First-principles data

formula, space group, theory, remark, ω_max(Γ) [cm^-1]
Al2 In4 P1 Sb5, "P3m1, no. 156", PET-OMat-S (machine-learned potential), without LO-TO splitting, 309